| Compound | Space group | System | Functional | Remark | Result |
|---|---|---|---|---|---|
| RuPtP | F-43m | - | hybrid DFT (HSE06) | - | D(E) averaged from about 0.2 eV below to about 0.2 eV above E$_F$ 0.257 states/eV per atom; average band velocity magnitude at E$_F$ 11.11 10⁵ m/s |
| Mn$_3$Fe$_3$Co$_2$Ni$_2$ | P4mm, No. 99 | biaxial ε$_∥$ = -2.25%, (001) plane | optB88-vdW | doubtful | D(E) averaged from about 0.2 eV below to about 0.2 eV above E$_F$ 1.342 states/eV per atom; near-E$_F$ spin polarization 12.27 %; largest local magnetic moment (spin contribution) 2.132 μB |
| NbSn$_2$Se$_6$ | C2/m, No. 12 | at p = 1 GPa | r²SCAN+D3(BJ) | - | D(E) averaged from about 0.2 eV below to about 0.2 eV above E$_F$ 0.202 states/eV per atom |
| CrAl$_3$ | I4/mmm, No. 139 | uniaxial strain ε = -1% along [001] | SOGGA11 | not the ground state | D(E) averaged from about 0.2 eV below to about 0.2 eV above E$_F$ 0.612 states/eV per atom; near-E$_F$ spin polarization 28.48 %; largest local magnetic moment (spin contribution) 1.785 μB |
| TiNb$_2$CrN$_4$ | R3m, No. 160 | - | hybrid DFT (HSE06) | - | D(E) averaged from about 0.2 eV below to about 0.2 eV above E$_F$ 0.272 states/eV per atom; near-E$_F$ spin polarization -0.37 %; largest local magnetic moment (spin contribution) 2.579 μB |
| LaPd$_2$GeSb | P4/nmm, No. 129 | - | SCAN | - | D(E) averaged from about 0.2 eV below to about 0.2 eV above E$_F$ 0.401 states/eV per atom |
| In$_3$BN$_2$P$_2$ | P3m1, No. 156 | biaxial ε$_∥$ = -3.6%, (0001) plane | MS1 | - | D(E) averaged from about 0.2 eV below to about 0.2 eV above E$_F$ 0.131 states/eV per atom; strain energy E$_s$ 28.48 meV/atom; mean in-plane normal stress in the tension-positive convention -7.249 GPa |
| UIr2 | Fd-3m | - | DFT (LDA) | - | D(E) averaged from about 0.2 eV below to about 0.2 eV above E$_F$ 1.746 states/eV per atom; near-E$_F$ spin polarization 34.10 %; largest local magnetic moment (spin contribution) 0.905 μB |
| VRu$_3$ | Pm-3m, No. 221 | - | rSCAN | - | D(E) averaged from about 0.2 eV below to about 0.2 eV above E$_F$ 1.126 states/eV per atom; average band velocity magnitude at E$_F$ 4.592 10⁵ m/s |
| ordered Mg$_{0.25}$Hg$_{0.75}$S$_{0.5}$Se$_{0.5}$ | R-3m, No. 166 | keeping the MgPb$_3$S$_2$Se$_2$ lattice | DFT (r2SCAN) | - | D(E) averaged from about 0.2 eV below to about 0.2 eV above E$_F$ 0.467 states/eV per atom |
| Sb$_2$GaP$_2$As | I4mm, No. 107 | - | hybrid DFT (HSE06) | - | D(E) averaged from about 0.2 eV below to about 0.2 eV above E$_F$ 0.215 states/eV per atom |
| Cs2MgPbP2 | P-4m2 | - | HLE17 | - | D(E) averaged from about 0.2 eV below to about 0.2 eV above E$_F$ 0.196 states/eV per atom |
| quaternary Heusler CrFeCoGe | F-43m, No. 216 | biaxial ε$_∥$ = -0.8%, (001) plane | DFT (LDA) | - | D(E) averaged from about 0.2 eV below to about 0.2 eV above E$_F$ 0.783 states/eV per atom; average band velocity magnitude at E$_F$ 1.343 10⁵ m/s; near-E$_F$ spin polarization 96.44 %; largest local magnetic moment (spin contribution) 1.576 μB; MAE per atom (> 0 for easy axis) 0.015 meV/atom; MAE density (easy axis if positive) 0.218 MJ/m³ |
| Y$_5$As | R-3m, No. 166 | - | DFT (r2SCAN) | - | D(E) averaged from about 0.2 eV below to about 0.2 eV above E$_F$ 1.289 states/eV per atom; polycrystalline shear modulus in the Voigt-Reuss-Hill approximation 18.65 GPa; polycrystalline Young's modulus (Hill) 48.70 GPa; elastic modulus C$_{11}$ 76.42 GPa; elastic modulus C$_{12}$ 31.75 GPa; elastic modulus C$_{13}$ 22.30 GPa |
| PtV$_2$S$_6$ | C2/m, No. 12 | - | r²SCAN+D3(BJ) | - | D(E) averaged from about 0.2 eV below to about 0.2 eV above E$_F$ 0.168 states/eV per atom |
| PtSbSe | Pmn21 | - | hybrid DFT (HSE06) | - | D(E) averaged from about 0.2 eV below to about 0.2 eV above E$_F$ 0.405 states/eV per atom |
| MnAg$_5$ | Cmmm, No. 65 | - | DFT (r2SCAN) | - | D(E) averaged from about 0.2 eV below to about 0.2 eV above E$_F$ 0.322 states/eV per atom; near-E$_F$ spin polarization -17.56 %; largest local magnetic moment (spin contribution) 4.466 μB |
| RuPd$_3$Ni$_2$Si$_3$ | Amm2, No. 38 | - | DFT-PBEsol | - | D(E) averaged from about 0.2 eV below to about 0.2 eV above E$_F$ 0.494 states/eV per atom; polycrystalline shear modulus in the Voigt-Reuss-Hill approximation 61.55 GPa; polycrystalline Young's modulus (Hill) 168.4 GPa; Hill-averaged Poisson ratio 0.368; aggregate compressional wave velocity V$_P$ 5.736 km s⁻¹; transverse wave speed c$_T$ in a polycrystalline solid 2.621 km s⁻¹ |
| Fe2PtNiN | P4/mmm, no. 123 | 15 GPa | rVV10 | - | D(E) averaged from about 0.2 eV below to about 0.2 eV above E$_F$ 0.826 states/eV per atom; near-E$_F$ spin polarization -58.29 %; largest local magnetic moment (spin contribution) 2.383 μB; MAE per atom (> 0 for easy axis) 0.316 meV/atom; MAE density (easy axis if positive) 4.648 MJ/m³; μ$_{orb}$ of the most magnetic element 0.039 μB |
| HfZr$_2$S$_3$Te$_3$ | Cm, No. 8 | at p = 6 GPa | TM | - | D(E) averaged from about 0.2 eV below to about 0.2 eV above E$_F$ 0.196 states/eV per atom |
| AuSnBi | F-43m, No. 216 | - | DFT (LDA) | - | D(E) averaged from about 0.2 eV below to about 0.2 eV above E$_F$ 0.392 states/eV per atom; average band velocity magnitude at E$_F$ 7.332 10⁵ m/s |
| BaCrS$_2$ | P4/nmm, No. 129 | - | WC | - | D(E) averaged from about 0.2 eV below to about 0.2 eV above E$_F$ 0.126 states/eV per atom; near-E$_F$ spin polarization 68.84 %; largest local magnetic moment (spin contribution) 3.617 μB |
| NiSe$_2$ | R-3m, No. 166 | keeping the NiS$_2$ lattice | DFT (LDA) | - | D(E) averaged from about 0.2 eV below to about 0.2 eV above E$_F$ 0.493 states/eV per atom; average band velocity magnitude at E$_F$ 5.426 10⁵ m/s |
| Li3ErBi2 | P-3m1 | - | DFT-PBEsol | - | D(E) averaged from about 0.2 eV below to about 0.2 eV above E$_F$ 1.267 states/eV per atom; near-E$_F$ spin polarization -85.78 %; largest local magnetic moment (spin contribution) 2.488 μB |